Calculated properties

formula, symmetry, theory, remark, net moment [μB per atom], lab value
AlCrN5Ti3, Cm, TPSS, -, 0.12, -
ilmenite-type MnNiO3, -, DFT-PBEsol, not the ground state; doubtful, 1.00, "saturation moment per atom 0.088 μB (298 K, room temperature, not ground state)"